Cs3Rb5O4 (cesium rubidium oxide) (space group #160); PBEsol; volume 32.4 Å³/atom